DFT results

Formula  Space group  Case  Theory  Remark  Result
Nb5W2  I4/mmm  (100) surface, 6.4-Å-thick slab  r2SCAN+SOC  -  theoretical band gap 0.00 eV
YNiO3 (yttrium nickelate)  Pnma  -  DFT (r2SCAN)  -  atomic volume 10.5 A^3/atom
PdPtGe  I-4m2  (100) surface, 4.0-Å-thick slab  PET-MAD-S 1.6 (machine-learned potential)  -  γ_surf 1.37 J/m^2
Sr2MnBiO6  C2/m  -  DFT (PBEsol)  -  formation energy per atom -2.10 eV per atom
Ti2CSb  R-3m  -  r2SCAN+rVV10  -  average DOS within approximately ±0.2 eV of the Fermi level 0.810 states/eV per atom; average electron speed at the Fermi level 3.947 10⁵ m/s
SrGa6  P4/mmm  neutral H_i, supercell size: 28 atoms  WC  -  average DOS within approximately ±0.4 eV of the Fermi level 0.314 states/eV per atom
NaCl-type scandium monoselenide  -  Pd_Sc, 1 in every 16 substituted  r2SCAN+rVV10  doubtful  substitution energy 1.39 eV
Ga5Al2P7  Cm  neutral Ga_P (site 4 of 7), supercell size: 42 atoms  DFT-LDA  doubtful: the moment doesn't fit the electron count, so bands are partly filled on this k-mesh  total magnetization of the cell 0.928 μ_B; maximum spin magnetic moment on a single atom 0.107 μ_B
Pb7S4Se3  Cm  -  DFT (PBEsol)  -  theoretical electronic gap between occupied and empty levels 0.168 eV; theoretical maximum gap around the Fermi energy 0.383 eV
CsKO2  C2/c  -  DSH  -  theoretical maximum gap around the Fermi energy 5.824 eV; theoretical electronic gap between occupied and empty levels 5.824 eV
ZrCoGe  Pnma  (010) surface, 5.8 Å film  DFT (PBEsol)  -  average DOS within approximately ±0.2 eV of the Fermi level 0.753 states/eV per atom
CaSn3S4  Cmmm  P_S (next to 2 Ca and 4 Sn), 1 in every 16 substituted  DFT-LDA  -  substitution energy 1.55 eV
Ga5As3Se3  Pmm2  Te_As (site 1 of 2), 1 in every 12 substituted  DFT (r2SCAN)  doubtful  substitution energy 1.45 eV
Ag2Cu3In  P3m1  -  DFT (r2SCAN)  -  average DOS within approximately ±0.4 eV of the Fermi level 0.303 states/eV per atom
Mg4IrPtSi2  P-6m2  (11-20) surface, 10.5 Å film  hybrid DFT (HSE06)  doubtful: it includes the strain energy of another functional's geometry  γ_surf 1.38 J/m^2
SbAuF6  P-1  H_F (site 2 of 3), 1 in every 24 substituted  DFT (PBEsol)  -  substitution energy 1.93 eV
ScPt2Zn3  P6/mmm  -  SCAN+rVV10  -  average DOS within approximately ±0.4 eV of the Fermi level 0.452 states/eV per atom
LaNiCuSi2  P4/nmm  -  hybrid DFT (HSE06)  doubtful: it includes the strain energy of another functional's geometry  formation energy per atom -0.72 eV per atom
Al3PAsSb  P1  Ti_Al (site 6 of 6), 1 in every 24 substituted  r2SCAN+D3(BJ)-ATM  -  total magnetization of the cell 1 μ_B; maximum spin magnetic moment on a single atom 0.842 μ_B
ordered AlAs0.4Sb0.6  Cm  Ge_Sb (site 2 of 2), 1 in every 9 substituted  hybrid DFT (HSE06)  -  theoretical maximum gap around the Fermi energy 1.071 eV; theoretical electronic gap between occupied and empty levels 0.000 eV
La4As3Se  P2/c  neutral As_Se, supercell size: 32 atoms  MS0  -  average DOS within approximately ±0.4 eV of the Fermi level 0.240 states/eV per atom
HfS2Cl2  -  I_Cl in a sheet, 1 in every 12 substituted  hybrid DFT (HSE06)  -  theoretical maximum gap around the Fermi energy 2.774 eV; theoretical electronic gap between occupied and empty levels 2.774 eV
Cu3N  Pm-3m  Cr substituting for Cu, 8.33% Cr  r2SCAN+SOC  -  total magnetization of the cell 4.934 μ_B; magnitude of the largest atomic orbital magnetic moment 0.009 μ_B
CaMg4Au2  P42/mnm  (001) surface, 8.9 Å film  r2SCAN+SOC  doubtful: it includes the strain energy of another functional's geometry  γ_surf 0.92 J/m^2